We ran PBEsol on FeN4 (iron tetranitride) (P-1, No. 2) (-3% biaxial strain in the (001) plane, other dimensions held) and found that its min. optical phonon freq. at Γ (imag. as negative) is 382.8 cm^-1.
We ran r2SCAN+D3(BJ) on ordered AlSeBr0.25Cl0.25I0.5 (P1, No. 1) (on the lattice of Al4Te4BrClI2) and found that its min. optical phonon freq. at Γ (imag. as negative) is 23.32 cm^-1.
When Au2Ca (Imma, No. 74) is calculated with PET-OMat-S (machine-learned potential), the min. optical phonon freq. at Γ (imag. as negative) is 37.30 cm^-1.
We ran r²SCAN on CdF4Rb2 (I4/mmm, No. 139) and found that its min. optical phonon freq. at Γ (imag. as negative) is 57.87 cm^-1, its one-third of the trace of the high-frequency dielectric tensor is 2.156, its n_∞ (orientational average) is 1.468 and its Δn (n_e − n_o) is -0.002.
We ran r²SCAN on Ba4PtP (P2/m) (+1% biaxial strain in the (010) plane, other dimensions held) and found that its min. optical phonon freq. at Γ (imag. as negative) is 46.15 cm^-1.
We ran HSE06 on ordered Ga0.25Al0.75As0.5Sb0.5 (P3m1, No. 156) and found that its min. optical phonon freq. at Γ (imag. as negative) is 45.91 cm^-1.
When MnAlGe (manganese aluminum germanide) (I4mm, No. 107) (on the lattice of MnAlSi) is calculated with PET-OMat-S (machine-learned potential), the min. optical phonon freq. at Γ (imag. as negative) is 259.8 cm^-1.
We ran PET-MAD-S 1.6 (machine-learned potential) on HfLaP2 (R-3m, No. 166) and found that its min. optical phonon freq. at Γ (imag. as negative) is 96.93 cm^-1.
When ordered Ba0.25Ca0.75Si2 (R32, No. 155) is calculated with PET-MAD-S 1.6 (machine-learned potential), the min. optical phonon freq. at Γ (imag. as negative) is 66.24 cm^-1.
We ran PBEsol on chalcopyrite copper indium selenide (I-42d, No. 122) and found that its min. optical phonon freq. at Γ (imag. as negative) is 55.10 cm^-1, its average lattice thermal conductivity at 300 K is 7.477 W/mK, its phonon thermal conductivity κ_ph in the plane normal to c at 300 K is 7.462 W/mK and its directionally averaged lattice thermal conductivity at 300 K without isotope scattering is 7.538 W/mK. In experiments on CuInSe2 (I-42d), the thermal conductivity is 0.09 W/(cm K), or 9 W/(m K) (chalcopyrite) and the thermal conductivity is 3.7 W/(m K) (298 K).
We ran PET-OMat-S (machine-learned potential) on NbOsSb (F-43m, No. 216) and found that its min. optical phonon freq. at Γ (imag. as negative) is 180.4 cm^-1, its average lattice thermal conductivity at 300 K is 21.30 W/mK and its directionally averaged lattice thermal conductivity at 300 K without isotope scattering is 21.61 W/mK.
When ScW2Si2 (P4/mbm) is calculated with PET-MAD-S 1.6 (machine-learned potential), the min. optical phonon freq. at Γ (imag. as negative) is 72.06 cm^-1.